When Si₂C (P4₂/ncm) is calculated with r²SCAN, the net magnetization is 0.00 μB/atom.